At the PBEsol ΔSCF on r2SCAN geometries level, Si on B's site next to a vacancy of N in BN (F-43m) (charge +2, atom: B with 3 N at 1.49 to 1.50 Å, 1.8 Å from the defect) (remark: such values missed their lab check, which had only other elements) shows a ΔE_B(B 1s) relative to the perfect crystal of 1.34 eV.